{"formula": "NiAs-type TiS", "case": "+0.75% (0001) biaxial strain", "xc": "r2SCAN", "lowest zone-centre optic mode frequency (negative when imaginary) [cm^-1]": 242.1}